initially bare Al(111), then modified (added Cl: 14.5 per nm²), recoil ejection of Al2Cl6 from the surface, kick along the outward normal to the group Al2Cl6 as a whole, which has 1 Al-Cl bond to the surface and whose Al lies 1.21 Å below the highest atom, 0.83 nm² cell at 0 K, one trajectory after a recoil of 4.544 eV, the departing fragment being the kicked atoms with any ligands that hung on them, less any that have broken away by r2SCAN molecular dynamics (remark: the fragment may still share charge with the slab where its flight was stopped) → surface-ward force on the departing fragment at 31.23 fs 1.82 eV/Å, surface-ward force on the departing fragment at 62.4 fs 2.01 eV/Å, surface-ward force on the departing fragment at 101.36 fs 0.07 eV/Å, surface-ward force on the departing fragment at 140.32 fs 1.03 eV/Å, surface-ward force on the departing fragment at 179.27 fs -0.21 eV/Å, surface-ward force on the departing fragment at 222.13 fs 0.74 eV/Å
amorphous HfO2 bearing 6.7 surface OH per nm², recoil ejection of Hf from the surface, kick along the outward normal to the Hf atom, which has 7 Hf-O bonds to the surface and lies 4.27 Å below the highest atom, 1.19 nm² cell at 0 K, one trajectory after a recoil of 27.55 eV, the departing fragment being the kicked atoms with any ligands that hung on them, less any that have broken away by r2SCAN molecular dynamics (remark: a learned potential made the glass) → surface-ward force on the departing fragment at 10.3 fs 5.65 eV/Å, surface-ward force on the departing fragment at 19.3 fs 5.15 eV/Å, surface-ward force on the departing fragment at 29.8 fs 4.73 eV/Å, surface-ward force on the departing fragment at 40.3 fs 4.85 eV/Å, surface-ward force on the departing fragment at 52.3 fs 4.51 eV/Å, surface-ward force on the departing fragment at 65.8 fs 5.85 eV/Å